DFT results

Within transition-state theory on ωB97M(2)//PBE0-D3(BJ), the gas-phase reaction In(NMe2)3 + H2O → In(NMe2)2(OH) + HNMe2 (remark: not checked against measurements; the saddle lies below the separated products; the reactants first form a complex; the barrier from the reactants' complex may be much higher; at the collision or kT/h limit) is found to have a log10(k_obs/s⁻¹) under pseudo-first-order conditions, 100 Pa co-reactant, 200 °C of 7.0.
Within transition-state theory on r2SCAN-D4//PBE0-D3(BJ), the gas-phase reaction Rh(iPr-amd)(chd) + H2 → RhH(chd) + HiPr-amd (chd: 1,3-cyclohexadiene, iPr-amd: N,N'-diisopropylacetamidinato) (remark: not checked against measurements; the saddle lies below the separated products; oxidative addition wasn't searched) is found to have a log10(k_obs/s⁻¹) under pseudo-first-order conditions, 100 Pa co-reactant, 300 °C of -2.5 and a log10(k_obs/s⁻¹) under pseudo-first-order conditions, 100 Pa co-reactant, 400 °C of -0.4.
the gas-phase reaction In(iPr-amd)3 + H2O → In(OH)(iPr-amd)2 + HiPr-amd (iPr-amd: N,N'-diisopropylacetamidinato) was studied in transition-state theory on PBE0-D3(BJ) (remark: not checked against measurements; the saddle lies below the separated products; the barrier from the reactants' complex may be much higher), where its log10(k_obs/s⁻¹) under pseudo-first-order conditions, 100 Pa co-reactant, 200 °C equals 1.0, its log10(k_obs/s⁻¹) under pseudo-first-order conditions, 100 Pa co-reactant, 300 °C equals 1.2 and its log10(k_obs/s⁻¹) under pseudo-first-order conditions, 100 Pa co-reactant, 400 °C equals 1.3.
Within transition-state theory on ωB97M(2)//PBE0-D3(BJ), the gas-phase reaction InMe3 + HF → InMe2F + CH4 (remark: not checked against measurements; the barrier from the reactants' complex may be much higher) is found to have a log10(k_obs/s⁻¹) under pseudo-first-order conditions, 100 Pa co-reactant, 200 °C of 2.3, a log10(k_obs/s⁻¹) under pseudo-first-order conditions, 100 Pa co-reactant, 300 °C of 2.4 and a log10(k_obs/s⁻¹) under pseudo-first-order conditions, 100 Pa co-reactant, 400 °C of 2.5.